LAK predicts that Fe2CaPAs (I4mm) has an electronic density of states near the Fermi level (within about 0.2 eV) of 0.416 states/eV per atom.

PBE+SOC predicts that Se (Pm-3m) (+2.4% biaxial strain in the (001) plane) has an electronic density of states near the Fermi level (within about 0.2 eV) of 0.566 states/eV per atom and a direction-averaged in-plane stress σip (positive for tension) of 2.643 GPa.

Experimentally, Cr (Im-3m) has a shear modulus of 117 GPa (bcc), a Young's modulus of 277 GPa, a C11 of 347 GPa and a C12 of 67.8 GPa (bcc, single crystal, 298 K). DFT-r2SCAN gives α-elemental chromium an electronic density of states near the Fermi level (within about 0.2 eV) of 0.616 states/eV per atom, a mean Fermi speed of 5.672 10⁵ m/s, a Hill shear modulus of 131.7 GPa, an E_Hill of 342.3 GPa, an elastic tensor component C11 of 550.5 GPa and an elastic tensor component C12 of 152.4 GPa.

DFT-PBE gives a sheet of WS2 an electronic density of states near the Fermi level (within about 0.2 eV) of 0.421 states/eV per atom.

DFT (LDA) gives WPCl (P-6m2) an electronic density of states near the Fermi level (within about 0.2 eV) of 0.664 states/eV per atom.

r2SCAN+rVV10 gives Ge2Al2S5 (P-3m1) (remark: doubtful) an electronic density of states near the Fermi level (within about 0.2 eV) of 0.028 states/eV per atom.

DFT-PBEsol gives CoIrRuW (Pmmm) (on the lattice of NbRuIrCo) an electronic density of states near the Fermi level (within about 0.2 eV) of 0.556 states/eV per atom, a mean Fermi speed of 4.517 10⁵ m/s and a largest local spin magnetic moment μ_spin of 0.000 μ_B.

DFT-PBEsol predicts that ReMo2 (Fmmm) (-1% biaxial strain in the (001) plane) has an electronic density of states near the Fermi level (within about 0.2 eV) of 0.866 states/eV per atom, a mean Fermi speed of 6.619 10⁵ m/s, an energy difference ΔE with respect to the unstrained lattice of 4.948 meV per atom and a direction-averaged in-plane stress σip (positive for tension) of -5.239 GPa.

r2SCAN+D3(BJ) predicts that AlB2N2P (P3m1) has an electronic density of states near the Fermi level (within about 0.2 eV) of 0.114 states/eV per atom.

DFT-PBE gives NbAlB4 (Pmmm) (+2.4% biaxial strain in the (100) plane) an electronic density of states near the Fermi level (within about 0.2 eV) of 0.225 states/eV per atom, an energy difference ΔE with respect to the unstrained lattice of 16.18 meV per atom and a direction-averaged in-plane stress σip (positive for tension) of 11.65 GPa.

DFT-PBEsol predicts that a sheet of WMo2ReSe8 (on the lattice of WMo2ReS8) has an electronic density of states near the Fermi level (within about 0.2 eV) of 0.466 states/eV per atom.

DFT-PBE predicts that Pd (palladium) (at 1.5 GPa) has an electronic density of states near the Fermi level (within about 0.2 eV) of 2.246 states/eV per atom and a mean Fermi speed of 2.792 10⁵ m/s.

BLYP gives WTiO5 (Amm2) (+0.8% uniaxial strain along [010]) an electronic density of states near the Fermi level (within about 0.2 eV) of 0.088 states/eV per atom, an energy difference ΔE with respect to the unstrained lattice of 0.768 meV per atom and an axial stress under uniaxial loading (tensile positive) of 2.304 GPa.

DFT-PBE predicts that In2Pd2AuNi (P3m1) (on the lattice of NiAuCu2In2) has an electronic density of states near the Fermi level (within about 0.2 eV) of 0.402 states/eV per atom.

DFT (LDA) gives AlB2-type YB2 (P6/mmm) (-1.5% uniaxial strain along [1-100]) an electronic density of states near the Fermi level (within about 0.2 eV) of 0.340 states/eV per atom, a mean Fermi speed of 5.937 10⁵ m/s, an energy difference ΔE with respect to the unstrained lattice of 3.146 meV per atom and an axial stress under uniaxial loading (tensile positive) of -5.506 GPa.

DFT-PBEsol predicts that Ni2CoFe3 (P4/mmm) (-1% biaxial strain in the (001) plane) has an electronic density of states near the Fermi level (within about 0.2 eV) of 0.873 states/eV per atom, a spin polarization around the Fermi energy of -55.67 % and a largest local spin magnetic moment μ_spin of 2.676 μ_B.